DFT results

| compound | system | theory | remark | result |
|---|---|---|---|---|
| solid V(thd)2O | molecular crystal, space group P21, 2 formula units per primitive cell, an ordered model of a disordered crystal | rev-vdW-DF2 | - | mean V-O bond length 1.901 Å; shortest intermolecular O-H contact 2.38 Å; shortest intermolecular C-H contact 2.76 Å; shortest intermolecular H-H contact 2.22 Å; shortest intermolecular V-C contact 4.07 Å |
| gaseous WH(O)2Cl | - | ωB97X-D3(BJ) | - | dipole moment 2.14 D |
| a-In–Ga–Zn–O with cation ratio In:Ga:Zn = 1:3:2 | O atom (bonded to 1 In and 3 Zn; 3.01 Å from the defect) at interstitial H (charge -1; as H on metal; nearest metals Ga at 1.6 Å, Ga at 2.5 Å, Zn at 2.8 Å, Zn at 2.9 Å and Zn at 3.4 Å) | r²SCAN | not checked against measurements; a learned potential made the glass; usually not the lowest form at this charge; includes a lasting rearrangement of the glass; without the cell's charged background, about 0.2 eV higher per unit of positive charge; with the core hole its sign may differ | initial-state O 1s binding-energy shift (relative to its element's mean in the defect-free film) -0.01 eV; initial-state O 1s binding-energy shift (relative to the same atom without the defect) 0.08 eV |
| one HF molecule on free-standing monolayer 1H-MoS2 with one S vacancy in the upper face | - | r²SCAN+rVV10 | r2SCAN+rVV10 missed its lab check on the few such cases measured | adsorption energy (in its physisorption well on the upper side, negative if bound) -0.234 eV |
| Ge-H bond breaking on germanium with H2O as the attacking species (GeH(GeH3)2-H cluster, aq.) | direct mechanism in pure water, no adduct, 3 extra explicit H2O | DLPNO-CCSD(T)/CBS//B3LYP-D4 plus ωB97M-V/SMD solvation | this method missed its lab check | Gibbs energy of the reactant complex relative to the separated reactants (25 °C) 24.5 kJ/mol; Gibbs energy of the transition state relative to the separated reactants (Ge-O forms, Ge-H breaks and 4 H transfers, 25 °C) 211.9 kJ/mol; Gibbs energy of the product complex relative to the separated reactants (25 °C) 26.4 kJ/mol |
| SO2Cl + Cl channel of gas-phase SO2Cl2 dissociation | - | ωB97M-V//ωB97X-D3(BJ) | not checked against measurements | bond dissociation energy at 0 K 2.57 eV |
| perovskite SrTiO3 with 4 Ba for Sr in 8 formula units | one quasi-random cell, (001) film at -1% biaxial strain, space group P42mc | LDA | not checked against measurements; for one orientation of the dopants | computed band gap 1.86 eV |
| w-Ga0.75Sc0.25N:Gd with Gd at 16.7% of cation sites | fully relaxed, single Ga28Sc12Gd8N48 SQS | r²SCAN+rVV10 | - | density 5.863 g/cm³; effective polar phonon frequency (perpendicular to c) 496 cm-1; effective polar phonon frequency (along c) 409 cm-1 |